{"formula": "Co2Ni2SiGe3", "sg": "Pm", "case": "uniaxial strain ∥ [010]: -3%, transverse dimensions constant", "xc": "r2SCAN", "calculated band-gap energy [eV]": 0.00}
{"formula": "Hf3ZrC2N2", "sg": "I4/mmm", "case": "biaxially strained by -1.5% in the (001) plane", "xc": "r2SCAN", "volume per atom [Å3/atom]": 11.8}
{"formula": "TlPb3", "sg": "Fm-3m", "xc": "LAK", "D(E) averaged from about 0.2 eV below to about 0.2 eV above E_F [states/eV per atom]": 0.577}
{"formula": "Ta3NbC4", "sg": "Cmmm", "case": "biaxially strained by +1% in the (001) plane", "xc": "PBEsol", "D(E) averaged from about 0.2 eV below to about 0.2 eV above E_F [states/eV per atom]": 0.333, "strain energy per atom [meV/atom]": 4.307, "average in-plane normal stress (+ tensile, − compressive) [GPa]": 6.625}
{"formula": "Ba2ZrTiO6", "sg": "P4mm", "xc": "PBE", "relative energy E_rel (reference: P4/mmm structure) [meV/atom]": -15.22}
{"formula": "chalcopyrite AgGaS2", "xc": "LDA", "calculated band-gap energy [eV]": 0.83, "experiment": "band gap = 2.7 eV (300 K, thermal gap)"}
{"formula": "Ti2SiGe", "sg": "P2/m", "case": "-3.6% axial strain in the [100] direction", "xc": "PET-OMat-S (machine-learned potential)", "remark": "without LO-TO splitting", "ω_max(Γ) [1/cm]": 354}
{"formula": "GaAs", "sg": "P6_3mc", "case": "lattice fixed to that of GaP", "xc": "HSE06", "calculated minimum direct energy gap [eV]": 1.822, "experiment": "unstrained GaAs (zincblende, F-43m): band gap = 1.43 eV"}